Simulation summary

| Formula | Space group | Case | Method | Remark | Result |
|---|---|---|---|---|---|
| inward diffusion of H at the Ni-terminated δ-Ni2Si(100) surface | - | axes b < a < c, 1.9 H atoms/nm², from its most stable site up to 2.15 Å deep to that 2.15 to 4.3 Å deep | RPBE on rescaled rev-vdW-DF2 geometries | not checked against measurements | overall energy barrier without zero-point correction 0.54 eV |
| gaseous bis(acetylacetonato)tin (Sn(acac)2) | - | Sn atom (bonded to 4 O), isolated molecule | RPBE ΔSCF on r2SCAN+rVV10 geometries | - | core-level Sn 3d5/2 binding-energy shift (relative to Sn bonded to 4 C in gaseous SnMe4) 0.59 eV |
| LaLuO$_{3}$ (perovskite) | - | (001) film at 0% biaxial strain, space group Pnma, pseudocubic axes a ≤ b, single domain at 0 K and fixed strain | PBEsol | not checked against measurements | smallest eigenvalue of the static dielectric tensor 26.6; intermediate principal static dielectric constant 30.2; highest principal value of the static permittivity tensor 36.0 |
| initially bare m-ZrO$_{2}$($\bar{1}$11) after substitution of 3.0 O/nm² by 2 Br per O removed | - | 1.33 nm² cell | HSE06//r2SCAN+rVV10 | - | highest occupied energy level of the slab with respect to vacuum -7.51 eV; conduction band minimum of the slab relative to vacuum -3.78 eV |
| Al$_{3}$Li | Pm$\bar{3}$m, cubic | V$_\text{Al}$ center | r2SCAN + transition-state theory with r2SCAN vibrations | this method missed its lab check on diffusion in compounds; its lowest form is Li vacancy plus Li on Al's site | base-10 logarithm of the defect diffusivity in cm²/s at 300 °C -9.3 |
| rutile-type TiO$_{2}$ with 2 Sc and 2 Sb substituted on the Ti sublattice per 8-formula-unit cell | - | lowest arrangement found, stress-free, space group C2/m | DD-PBE0 on r2SCAN+rVV10 geometries | not checked against measurements | calculated band gap 3.6 eV |
| aqueous Si(NH$_{2}$)$_{3}$-N(CH$_{3}$)$_{2}$ + HF$_{2}$⁻ reaction (Si–N cleavage, SiCN cluster model) | - | 3 further explicit waters, etchant at 1 mol/L, associative path | ωB97M-V/C-PCM//B3LYP-D4 | this method missed its lab check | relative Gibbs energy of the pre-reactive complex (25 °C, separated reactants as zero) 22.2 kJ mol⁻¹; ΔG of TS1 for Si-F bond formation at 25 °C with respect to the separate reactants 41.6 kJ mol⁻¹; ΔG(INT) vs. separated reactants (adduct, 25 °C) -9.4 kJ mol⁻¹; ΔG$_{TS2}$ relative to the free reactants (Si-N breaking, T = 25 °C) 2.2 kJ mol⁻¹; Gibbs free energy of the product complex relative to the separated reactants at 25 °C -20.4 kJ mol⁻¹ |
| reaction SnHBr$_{2}$⁺(g) → SnHBr⁺(g) + Br(g) | - | - | ωB97M-V//ωB97X-D3(BJ) | not checked against measurements | dissociation energy (T = 0 K) 2.84 eV |